Compound & System & Method & Remark & Intersite spread in the chemical shift of the In 3d photoelectron binding energy (1σ, restricted to the 32 sites where that atom is In) [eV] \\
\hline
low-density amorphous InGaZnO$_4$ (4.75 g/cm³) & metal with a share of the trapped electrons at interstitial H (charge -1; with two electrons trapped on metals) & r2SCAN ΔSCF & not checked against measurements; a learned potential made the glass; some sites may ionize in a larger cell; some sites include a lasting rearrangement of the glass; most sites are probably less stable than at charge +1 & 0.34 \\